First-principles data

HISS gives an O vacancy near the interface of amorphous HfO2 on amorphous InGa3Zn2O8 (0.9 Å into the amorphous HfO2 from interface 2, total charge +2, reaction: H in the O vacancy + H on a nearby anion → the vacancy + H2) (remark: one path at one site in one model; not checked against measurements) a forward barrier of 2.01 eV, a reverse barrier of 0.37 eV and a reaction energy (final less initial state) of 1.64 eV.